NiMg₄Ca₂Se₇ (R-3m, #166) was studied in r2SCAN, where its bulk modulus equals 64 GPa.